DFT (PBEsol) run on TiMo2W3PtAl (P1, triclinic) finished: cell volume per atom = 15.3 Å³ per atom